formula & symmetry & case & method & remark & result & measured \\
\hline
Hf2Sn2Se3S5 & P1 & - & PBE+D3(BJ) & - & a-axis lattice constant 3.692 angstrom; b-axis length 6.384 angstrom; lattice constant c 12.49 angstrom & - \\
MgSnSTe & R3m & selenium at the sulfur position, 1 out of 13 & LDA & - & a-axis lattice constant 4.066 angstrom; lattice constant c 20.23 angstrom; mean dopant–neighbour distance over the 3 closest atoms 2.724 angstrom; volume change per atom 0.466 % & - \\
211 MAX phase Nb$_2$AlC & - & - & PBEsol & - & a-axis lattice constant 3.091 angstrom; lattice constant c 13.84 angstrom; crystallographic density D$_x$ 6.518 g/cm3; mean nearest-neighbour distance 2.340 angstrom; minimum interatomic distance 2.169 angstrom & a = 3.1, c = 13.8 Å (MAX phase), density = 6.44 g/cm³ (ceramic) \\
AlAsO$_4$ & I$\bar{4}$ & - & PBE & - & a-axis lattice constant 5.171 angstrom; lattice constant c 7.635 angstrom; crystallographic density D$_x$ 2.699 g/cm3; mean nearest-neighbour distance 1.725 angstrom; mean interatomic distance between arsenic and its 4 nearest neighbouring atoms 1.716 angstrom & AlAsO4 (trigonal, P3121): density = 3.359 g/cm³ \\
scheelite-type PbMoO$_4$ & - & niobium at the molybdenum position, 1 out of 4 & r2SCAN & - & a-axis lattice constant 5.424 angstrom; lattice constant c 11.85 angstrom; mean dopant–neighbour distance over the 4 closest atoms 1.867 angstrom; volume change per atom -2.902 % & - \\
MgMn$_2$O$_4$ & I4$_1$/a & nitrogen at the oxygen position, x_N = 12.5% & r2SCAN & not the ground state; doubtful: the cell's symmetry or starting geometry may have kept it from a lower structure & a-axis lattice constant 5.961 angstrom; lattice constant c 8.359 angstrom; mean dopant–neighbour distance over the 3 closest atoms 1.924 angstrom; volume change per atom -1.619 % & - \\
K2NiF4-type Rb$_2$MgF$_4$ & I4/mmm & sodium at the magnesium position, 1 out of 5 & PBEsol & - & a-axis lattice constant 4.114 angstrom; lattice constant c 13.79 angstrom; mean dopant–neighbour distance over the 6 closest atoms 2.241 angstrom; volume change per atom 3.488 % & - \\
1T-Li$_2$MnO$_2$ & - & nitrogen at the oxygen position, x_N = 8.33% & PBEsol & - & a-axis lattice constant 3.159 angstrom; lattice constant c 5.224 angstrom; mean dopant–neighbour distance over the 7 closest atoms 2.071 angstrom; volume change per atom -0.723 % & - \\
CaF2-type CoSi$_2$ & - & - & PBEsol & - & a-axis lattice constant 5.312 angstrom & a = 5.376 Å (fluorite type) \\
Ga2Al3 & C2/m & - & PBE & - & a-axis lattice constant 9.374 angstrom; b-axis length 2.961 angstrom; lattice constant c 7.180 angstrom & - \\
ordered Ga$_{0.5}$Al$_{0.5}$N & P3m1 & - & PBE & - & a-axis lattice constant 3.172 angstrom; lattice constant c 15.42 angstrom & - \\
rock-salt RbH & Fm-3m & Ba substituting for Rb, 1 in 27 & r2SCAN & - & a-axis lattice constant 6.001 angstrom; mean dopant–neighbour distance over the 6 closest atoms 2.751 angstrom; volume change per atom -0.101 % & - \\
ordered SnS$_{1.5}$Se$_{0.5}$ & P3m1 & gallium at the tin position (site 4 of 4), 1 out of 12 & PBE+D3(BJ) & - & a-axis lattice constant 3.706 angstrom; lattice constant c 22.83 angstrom; mean dopant–neighbour distance over the 6 closest atoms 2.501 angstrom; volume change per atom -2.929 % & - \\
SrCuSb & P6$_3$/mmc & arsenic at the antimony position, 1 out of 8 & r2SCAN & - & a-axis lattice constant 4.481 angstrom; lattice constant c 8.868 angstrom; mean dopant–neighbour distance over the 3 closest atoms 2.475 angstrom; volume change per atom -1.740 % & - \\
NiCu$_3$ & C2/m & - & PBEsol & - & a-axis lattice constant 8.289 angstrom; b-axis length 2.504 angstrom; lattice constant c 4.326 angstrom; crystallographic density D$_x$ 9.372 g/cm3; mean nearest-neighbour distance 2.487 angstrom; cell angle beta (conventional cell) 100.2 deg & - \\
purple plague (AuAl$_2$) & - & zinc at the gold position, 1 out of 16 & r2SCAN & - & a-axis lattice constant 6.004 angstrom; mean dopant–neighbour distance over the 8 closest atoms 2.573 angstrom; volume change per atom -0.285 % & - \\